Simulation summary

r2SCAN run on Ni₄Mn₁₂TaTi₃Zr₄ (space group R3, rhombohedral) finished: calculated band gap = 0.0 eV
r2SCAN run on ScFe₃Li₂Te₆ (space group P3̄1m, trigonal) finished: magnetic moment = 0.0 μB/atom
r2SCAN+rVV10 run on TaC2O6 (space group Imma) finished: magnetic moment = 0.0 μB/atom
r2SCAN run on Sc2Mn3Co (space group C2/m) finished: magnetic moment = 0.4 μB/atom
PBEsol run on CoSc₆Sb₂ (space group P6̄2m, hexagonal) finished: E_form = -0.7 eV atom⁻¹
r2SCAN run on ZrZnN₂(101̄0) surface (space group P6₃mc, hexagonal), same orientation, cut at a different position finished: surface energy per unit area = 1.8 J/m^2
r2SCAN run on W₂BeMgN₄ (space group R3m, rhombohedral) finished: E_form = -0.9 eV atom⁻¹
HSE06 run on KBC₂O₆ (space group C2, monoclinic) finished: HSE06 bulk modulus = 28 GPa, elastic shear modulus μ at the HSE06 level = 17 GPa, HSE06 Young's modulus = 41 GPa, ratio of minimum linear compressibility to volume compressibility = -38.2 %, minimum shear modulus = 3.3 GPa
the RPA on formation and cohesion (on r2SCAN's orbitals) run on Sc₂S₃ (space group R3̄, rhombohedral) finished: ACFDT-RPA formation energy = -2.15 eV atom⁻¹, cohesive energy in the random-phase approximation = 5.37 eV atom⁻¹; vs experiment: Sc2S3 (Fddd): formation enthalpy -1171.5 kJ/mol, or -2.4284 eV/atom (298 K), cohesive energy 5.71 eV per atom (heats of formation)
r2SCAN run on ZnTc₃WTaHf₂ (space group P4mm, tetragonal) finished: calculated band gap = 0.0 eV
r2SCAN+U run on NiScRhO5 (space group P21/c) finished: E_form = -1.8 eV atom⁻¹
r2SCAN+rVV10 run on InZn₂O₄ (space group P1̄, triclinic) finished: E_form = -1.6 eV atom⁻¹